crystal & symmetry & theory & remark & highest phonon wavenumber at q = 0 (without LO–TO splitting) [cm⁻¹] \\
\hline
AsCo$_{2}$PSr & #107 & MACE-MPA-0 (machine-learned potential) & without LO-TO splitting & 335 \\
WRhPtNi & I-4m2 & MACE-MPA-0 (machine-learned potential) & without LO-TO splitting & 219 \\